Simulation summary

With r²SCAN+rVV10, we obtain for Mn2GeBr6 [P-31c] a largest spin moment on one atom of 4.510 μB and an energy relative to the P-31m order with 67% unlike pairs of -0.235 meV/atom. With DFT (r2SCAN), we obtain for V3CuO8 [C2/m] ((010) biaxial strain, ε = -0.5%) a largest spin moment on one atom of 0.836 μB, a mean in-plane stress, positive in tension of 0.097 GPa, a density of states within about 0.4 eV of the Fermi level of 0.211 states/eV per atom and a spin polarisation near the Fermi level of 13.90 %. With PBEsol+SOC, we obtain for CeK3P2S8 [P21/c] a largest spin moment on one atom of 0.863 μB and a largest orbital moment on one atom, in size of 0.923 μB. Calculations on alpha-MnMoO4-type chromium orthovanadate with LDA+U yield a largest spin moment on one atom of 2.749 μB. Experimentally, CrVO4 (CrVO4 type, Cmcm) has an ordered moment of 2.1 μB (for Cr, neutron diffraction).